DFT results

At the HSE06 on r²SCAN geometries level, an In atom (bonded to 6 O; 3.88 Å from the defect) at an O vacancy (charge +2; the missing O was bonded to 1 In, 1 Ga and 1 Zn; nearest metals In at 2.6 Å, Zn at 2.7 Å, Zn at 2.8 Å, Ga at 2.9 Å and In at 3.1 Å) in amorphous InGaZnO₄ generated with a cooling rate of 270 K/ps (remark: such values missed their lab check, which had only other elements; a learned potential made the glass; includes a lasting rearrangement of the glass) shows a ¹¹⁵In quadrupolar coupling constant C_Q of 259 MHz.